HSE06 on r2SCAN geometries predicts that InSb (F-43m) with Te on 3.12% of the Sb sites (4.5×10²⁰ cm⁻³) (periodic array of neutral dopants, at the undoped r2SCAN+rVV10 lattice, no spin-orbit coupling) (remark: this method missed its lab check; the sampled k-points may miss some valleys) has a rise of the absorption edge (undoped host with as many electrons in jellium) of 1.028 eV, an optical effective mass (undoped host with as many electrons in jellium) of 0.176 m_e and a unscreened plasma energy (undoped host with as many electrons in jellium) of 1.88 eV.